| compound | system | theory | remark | result |
|---|---|---|---|---|
| first transition state in the aqueous oxidation of the Si-Si bond of Si(SiH3)2(OH)-SiH3 (a cluster model of silicon) by peracetic acid | 3 further explicit waters, etchant at 1 mol/L, multistep oxidation; at this point: Si-O forms | B3LYP-D4/C-PCM | - | Si–Si distance to the leaving group 2.402 Å; imaginary frequency magnitude 57 1/cm; internuclear distance of the nascent Si–O bond 2.205 Å; angle between the forming bond and the leaving-group bond 173 deg |
| third transition state in the aqueous cleavage of the Si-Si bond of SiF2-Si on an edge of a ten-atom cage cut from silicon and capped with H, as on a (100) face (a cluster model of silicon) by water | 3 further explicit waters, in pure water, associative path; at this point: 2 H transfers | B3LYP-D4/C-PCM | - | Si–Si distance to the leaving group 4.100 Å; imaginary frequency magnitude 636 1/cm |
| intermediate in the aqueous oxidation of the Si-Si bond of SiH-Si at a corner of a ten-atom cage cut from silicon and capped with H, as on a (111) face (a cluster model of silicon) by HO2⁻ | 3 further explicit waters, etchant at 1 mol/L, multistep oxidation; at this point: with the bond whole | B3LYP-D4/C-PCM | - | Si–Si distance to the leaving group 2.365 Å |
| gaseous Si(SiH3)⁺ | singlet, cation of: (silyl)silicon | ωB97X-D3(BJ) | - | d(Si–Si) 2.390 Å |
| first intermediate in the aqueous cleavage of the Si-Si bond of Si(SiH3)2(OH)-SiH3 (a cluster model of silicon) by HO2⁻ (keeping its O-O bond) | 3 further explicit waters, etchant at 1 mol/L, associative path; at this point: adduct | B3LYP-D4/C-PCM | - | Si–Si distance to the leaving group 2.498 Å |
| the third transition state in the aqueous cleavage of the Si-Si bond of SiH(OH)-Si on an edge of a ten-atom cage cut from silicon and capped with H, as on a (100) face (a cluster model of silicon) by F⁻ | 3 further explicit waters, etchant at 1 mol/L, associative path; at this point: H transfer | B3LYP-D4/C-PCM | - | Si–Si distance to the leaving group 4.169 Å; imaginary frequency magnitude 1067 1/cm |
| the third transition state in the aqueous cleavage of the Si-Si bond of SiH2(OH)-SiH2OH (a cluster model of silicon) by HF2⁻ | 3 further explicit waters, etchant at 1 mol/L, associative path; at this point: 2 H transfers | B3LYP-D4/C-PCM | - | Si–Si distance to the leaving group 4.098 Å; imaginary frequency magnitude 431 1/cm |
| third intermediate in the aqueous cleavage of the Si-Si bond of SiF3-Si(SiH3)3 (a cluster model of silicon) by OH⁻ | 3 further explicit waters, etchant at 1 mol/L, associative path; at this point: with the bond broken and a new group on the center | B3LYP-D4/C-PCM | - | Si–Si distance to the leaving group 4.696 Å; d(Si–O) of the new bond 1.557 Å; bond angle between the newly attached and departing groups 64 deg |
| first intermediate in the aqueous cleavage of the Si-Si bond of Si(SiH3)(OH)2-SiH3 (a cluster model of silicon) by OH⁻ | 3 further explicit waters, etchant at 1 mol/L, associative path; at this point: adduct | B3LYP-D4/C-PCM | - | Si–Si distance to the leaving group 2.493 Å |
| first transition state in the aqueous cleavage of the Si-Si bond of Si(OH)3-SiH2OH (a cluster model of silicon) by F⁻ | 3 further explicit waters, etchant at 1 mol/L, associative path; at this point: Si-F forms | B3LYP-D4/C-PCM | - | Si–Si distance to the leaving group 2.324 Å; imaginary frequency magnitude 118 1/cm; internuclear distance of the nascent Si–F bond 2.282 Å; angle between the forming bond and the leaving-group bond 71 deg |
| second transition state in the aqueous cleavage of the Si-Si bond of Si(GeH3)2(OH)-SiH3 (a cluster model of SiGe) by OH⁻ | 3 further explicit waters, etchant at 1 mol/L, associative path; at this point: Si-Si breaks | B3LYP-D4/C-PCM | - | Si–Si distance to the leaving group 3.052 Å; imaginary frequency magnitude 92 1/cm |
| the intermediate in the aqueous oxidation of the Si-Si bond of Si(GeH3)2(OH)-SiH3 (a cluster model of SiGe) by H2O2 | 3 further explicit waters, etchant at 1 mol/L, multistep oxidation; at this point: adduct | B3LYP-D4/C-PCM | - | Si–Si distance to the leaving group 2.350 Å |
| intermediate in the aqueous cleavage of the Si-Si bond of SiH(SiH3)2-SiH3 (a cluster model of silicon) by HO2⁻ (keeping its O-O bond) | 3 further explicit waters, etchant at 1 mol/L, associative path; at this point: adduct | B3LYP-D4/C-PCM | - | Si–Si distance to the leaving group 2.341 Å; d(Si–O) of the new bond 1.994 Å; bond angle between the newly attached and departing groups 93 deg |
| second transition state in the aqueous oxidation of the Si-Si bond of Si(AsH2)(SiH3)(OH)-SiH3 (a cluster model of silicon with arsenic) by HO2⁻ | 3 further explicit waters, etchant at 1 mol/L, multistep oxidation; at this point: Si-O forms, Si-Si breaks, O-O breaks and H transfer | B3LYP-D4/C-PCM | - | Si–Si distance to the leaving group 2.476 Å; imaginary frequency magnitude 338 1/cm |
| first intermediate in the aqueous cleavage of the Si-Si bond of Si(OSiH3)2(SiH3)-SiH3 (a cluster model of silicon under its native oxide) by OH⁻ | 3 further explicit waters, etchant at 1 mol/L, associative path; at this point: adduct | B3LYP-D4/C-PCM | - | Si–Si distance to the leaving group 2.361 Å |
| third intermediate in the aqueous oxidation of the Si-Si bond of SiHF2-SiH3 (a cluster model of silicon) by HO2⁻ | 3 further explicit waters, etchant at 1 mol/L, multistep oxidation; at this point: adduct | B3LYP-D4/C-PCM | - | Si–Si distance to the leaving group 2.367 Å; d(Si–O) of the new bond 1.803 Å; bond angle between the newly attached and departing groups 87 deg |
| first transition state in the aqueous cleavage of the Si-Si bond of SiH2(OH)-Si(SiH3)3 (a cluster model of silicon) by OH⁻ | 3 further explicit waters, etchant at 1 mol/L, associative path; at this point: Si-O forms | B3LYP-D4/C-PCM | - | Si–Si distance to the leaving group 2.347 Å; imaginary frequency magnitude 37 1/cm; internuclear distance of the nascent Si–O bond 2.920 Å; angle between the forming bond and the leaving-group bond 80 deg |
| the intermediate in the aqueous cleavage of the Si-Si bond of Si(OH)3-SiH3 (a cluster model of silicon) by acid hydrolysis with H3O⁺ | 3 further explicit waters, etchant at 1 mol/L, associative path; at this point: adduct | B3LYP-D4/C-PCM | - | Si–Si distance to the leaving group 2.345 Å |
| second transition state in the aqueous cleavage of the Si-Si bond of Si(GeH3)(SiH3)(OH)-SiH3 (a cluster model of SiGe) by water | 3 further explicit waters, in pure water, direct path with no adduct; at this point: H transfer | B3LYP-D4/C-PCM | - | Si–Si distance to the leaving group 4.022 Å; imaginary frequency magnitude 847 1/cm |
| the second transition state in the aqueous cleavage of the Si-Si bond of SiH2F-SiH3 (a cluster model of silicon) by OH⁻ | 3 further explicit waters, etchant at 1 mol/L, associative path; at this point: Si-Si breaks | B3LYP-D4/C-PCM | - | Si–Si distance to the leaving group 3.082 Å; imaginary frequency magnitude 91 1/cm |
| second intermediate in the aqueous cleavage of the Si-Si bond of Si(SiH3)(OH)2-SiH3 (a cluster model of silicon) by HF2⁻ | 3 further explicit waters, etchant at 1 mol/L, associative path; at this point: with the bond broken and a new group on the center | B3LYP-D4/C-PCM | - | Si–Si distance to the leaving group 4.148 Å; d(Si–F) of the new bond 1.631 Å; bond angle between the newly attached and departing groups 142 deg |
| gas-phase oxidative addition of Si2H6 to Pt(CH3)2 to form Pt(SiH3)2(CH3)2 | - | ωB97X-D3(BJ) | a species has a lower, rearranged form | d(Si–Si) of the cleaved bond in the product 3.15 Å; MBO(Si···Si) in the product, broken bond 0.10; new Pt–Si bond length in the product 2.29 Å; Mayer bond order of the product's new platinum–silicon bond 0.93; Hirshfeld partial charge on Pt in the reaction product 0.26 e |
| intermediate in the aqueous cleavage of the Si-Si bond of SiH(SiH3)2-SiH3 (a cluster model of silicon) by HF with H3O⁺ | 3 further explicit waters, etchant at 1 mol/L, its parts already together, associative path; at this point: adduct | B3LYP-D4/C-PCM | - | Si–Si distance to the leaving group 2.516 Å; d(Si–F) of the new bond 1.784 Å; bond angle between the newly attached and departing groups 173 deg |
| second intermediate in the aqueous cleavage of the Si-Si bond of SiH2-SiH2 in the ring SiH2(SiH2)5 (a cluster model of amorphous silicon) by water | 3 further explicit waters, in pure water, associative path; at this point: with the bond broken and a new group on the center | B3LYP-D4/C-PCM | - | Si–Si distance to the leaving group 4.149 Å; d(Si–O) of the new bond 1.678 Å; bond angle between the newly attached and departing groups 49 deg |
| the second intermediate in the aqueous cleavage of the Si-Si bond of SiH(OSiH3)(SiH3)-SiH3 (a cluster model of silicon's native oxide) by F⁻ | 3 further explicit waters, etchant at 1 mol/L, associative path; at this point: with the bond broken and a new group on the center | B3LYP-D4/C-PCM | - | Si–Si distance to the leaving group 5.479 Å; d(Si–F) of the new bond 1.650 Å; bond angle between the newly attached and departing groups 157 deg |
| first transition state in the aqueous cleavage of the Si-Si bond of SiH(SiH3)2-SiH3 (a cluster model of silicon) by NH2O⁻ | 3 further explicit waters, etchant at 1 mol/L, associative path; at this point: Si-O forms | B3LYP-D4/C-PCM | - | Si–Si distance to the leaving group 2.387 Å; imaginary frequency magnitude 67 1/cm; internuclear distance of the nascent Si–O bond 2.370 Å; angle between the forming bond and the leaving-group bond 178 deg |
| addition reaction MoO2I2 + Si2H6 → MoO(SiH3O)(SiH3)I2 in the gas phase | - | ωB97X-D3(BJ) | - | d(Si–Si) of the cleaved bond in the product 4.76 Å; MBO(Si···Si) in the product, broken bond 0.00; new Mo–Si bond length in the product 2.59 Å; Mayer bond order of the product's new molybdenum–silicon bond 0.85; new Si–O bond length in the product 1.67 Å; Mayer bond order of the product's new silicon–oxygen bond 0.96 |
| first intermediate in the aqueous cleavage of the Si-Si bond of SiH3-SiH3 (a cluster model of silicon) by OH⁻ with N(CH3)4⁺ | 3 further explicit waters, etchant at 1 mol/L, its parts already together, associative path; at this point: adduct | B3LYP-D4/C-PCM | - | Si–Si distance to the leaving group 2.354 Å; d(Si–O) of the new bond 1.908 Å; bond angle between the newly attached and departing groups 95 deg |
| first intermediate in the aqueous cleavage of the Si-Si bond of SiH(SiH3)2-SiH3 (a cluster model of silicon) by water (helped by F⁻) | 3 further explicit waters, etchant at 1 mol/L, associative path; at this point: adduct | B3LYP-D4/C-PCM | - | Si–Si distance to the leaving group 2.343 Å; d(Si–O) of the new bond 1.871 Å; bond angle between the newly attached and departing groups 96 deg |
| first transition state in the aqueous oxidation of the Si-Si bond of Si(OH)3-SiH3 (a cluster model of silicon) by H2O2 | 3 further explicit waters, etchant at 1 mol/L, multistep oxidation; at this point: Si-O forms and H transfer | B3LYP-D4/C-PCM | - | Si–Si distance to the leaving group 2.352 Å; imaginary frequency magnitude 324 1/cm; internuclear distance of the nascent Si–O bond 1.973 Å; angle between the forming bond and the leaving-group bond 88 deg |
| first intermediate in the aqueous cleavage of the Si-Si bond of SiF-Si across the dimer of a nine-atom cage cut from Si(100) and capped with H (a cluster model of silicon) by OH⁻ | 3 further explicit waters, etchant at 1 mol/L, associative path; at this point: adduct | B3LYP-D4/C-PCM | - | Si–Si distance to the leaving group 2.391 Å; d(Si–O) of the new bond 1.716 Å; bond angle between the newly attached and departing groups 125 deg |
| intermediate in the aqueous oxidation of the Si-Si bond of SiH-Si across the dimer of a nine-atom cage cut from Si(100) and capped with H (a cluster model of silicon) by HO2⁻ | 3 further explicit waters, etchant at 1 mol/L, multistep oxidation; at this point: with the bond whole | B3LYP-D4/C-PCM | - | Si–Si distance to the leaving group 2.404 Å |